Simulation summary

| Formula | Case | Method | Remark | Length of the new N-H bond in the product (shorter of two) [Å] | Length of the new N-H bond in the product (longer of two) [Å] |
|---|---|---|---|---|---|
| amorphous Si3N4 with 4.3 NH2 and 4.3 NH per nm² | etch step (*N)SiF3 + HF(g) → *NH + SiF4(g) (HF breaking the last Si-N back bond, with a neighbouring group of the surface as the proton's relay; once the site has reacted with 2 HF), at the Si that starts bonded to F at 1.58, F at 1.58, F at 1.58 and N at 1.67 Å, whose 1.67 Å bond breaks, 1.16 nm² cell | r2SCAN+rVV10 | its edge-sharing tetrahedra may be unusually reactive; one patch of a glass that a learned potential made; one site of one small amorphous model; the surface is metastable, as it has a lower form | 1.01 | 1.01 |